First-principles data

## reaction Al(CH3CH(CH2)CH3)2(MeCp)* → Al(CH3CH(CH2)CH3)(MeCp)* + CH3CH(CH2)CH3* on Al-terminated D023-ZrAl3(110)
optB88-vdW//rev-vdW-DF2 results
remark: this method puts whole depositions too far uphill
reaction energy (each species adsorbed separately): -0.52 eV